p(2×1)-O/Mo(110) (0.5 ML, threefold hollow), surface Mo atom (bonded to H, O and 10 Mo; 1.1 Å below the adsorbate-free surface's top heavy atom) beside reacted acetylacetone (enol) (split into C5H7O2 (on Mo) and H (on Mo)), at a coverage of 0.89/nm² | r2SCAN ΔSCF on r2SCAN+rVV10 geometries (remark: its lab check passed, but had no case like this; other products may be lower) | binding energy Eb of the molybdenum 3d5/2 level with respect to the Fermi energy after calibration to one experimental line 228.13 eV | Mo 3d5/2 binding energy shift relative to the substrate peak 0.23 eV | ΔBE_initial(Mo 3d5/2) vs. substrate peak 0.29 eV | final-state contribution to the Mo 3d5/2 core-level shift relative to the substrate peak -0.06 eV